Simulation summary

coincidence interface of Ru(0001) with N-terminated TiN(111), 16:13 supercell match, relative rotation 13.9°, with the strain (0.3% and 0.3%) applied to TiN by DFT-r2SCAN (remark: an idealized interface) → minimum interfacial Ru-N distance 2.00 Å, minimum interfacial Ru-Ti distance 2.84 Å